DFT-PBE run on SnSe2 (Fd-3m) (remark: doubtful: it includes the strain energy of another functional's geometry) finished: E_f = -0.28 eV per atom [measured: SnSe2 (P-3m1): formation enthalpy = -121.34 kJ/mol, or -0.41919 eV/atom]
PBE+D3(BJ) run on ordered SnS₀.₅Se₁.₅ (No. 156), substitutional bismuth impurity at the sulfur site, 1 in every 4 substituted (remark: doubtful) finished: substitution energy = 1.33 eV